DFT (r2SCAN) predicts that 4H-SiC (space group P6₃mc) with 0.781% of the C atoms replaced by Al (3.8×10²⁰ cm⁻³) (neutral dopants periodically arranged on quasi-cubic sites (4 Si neighbors, symmetry 3m), undoped lattice constants from r2SCAN, SOC omitted) (remark: not checked against measurements; another form is close in energy, and other methods may prefer it) has a root-mean-square matrix element for hole scattering by dopants, multiplied by the cell volume, at wavevector transfer 0.31 Å⁻¹ and 0.06 eV from the band edge of 70 eV Å³.
TASK on r²SCAN geometries predicts that InAs (F-43m) with 6.25% of the As atoms replaced by Sn (1.1×10²¹ cm⁻³) (neutral dopant repeated periodically, cell clamped at the dopant-free r2SCAN+rVV10 lattice, SO coupling ignored) (remark: not checked against measurements) has a root-mean-square matrix element for hole scattering by dopants, multiplied by the cell volume, at wavevector transfer 0.73 Å⁻¹ and 0.26 eV from the band edge of 210 eV Å³.
TASK on r²SCAN geometries predicts that BP (F-43m) with 3.12% of the P atoms replaced by Si (1.3×10²¹ cm⁻³) (neutral dopants in a periodic supercell, undoped r2SCAN lattice parameters, without SOC) (remark: not checked against measurements) has a root-mean-square matrix element for hole scattering by dopants, multiplied by the cell volume, at wavevector transfer 0.69 Å⁻¹ and 0.43 eV from the band edge of 61 eV Å³.
DFT (r2SCAN) predicts that Sn-doped InAs (F-43m, 5.6×10²⁰ cm⁻³, 3.12% of As sites substituted) (neutral dopant repeated periodically, cell clamped at the dopant-free r2SCAN+rVV10 lattice, SO coupling ignored) (remark: not checked against measurements) has a root-mean-square matrix element for hole scattering by dopants, multiplied by the cell volume, at wavevector transfer 0.52 Å⁻¹ and 0.24 eV from the band edge of 160 eV Å³.